| crystal | space group | case | functional | result |
|---|---|---|---|---|
| hexagonal Ti₄ZnInN₂ | P6̄m2, hexagonal | -1% uniaxial strain along [1-100] | GGA-PBEsol | mean atomic volume 13.3 Å³ per atom |
| tetragonal Cs₄TlBr₅ | I4, tetragonal | +0.5% biaxial strain in the (001) plane | HSE06 hybrid DFT | computed direct band gap 4.877 eV |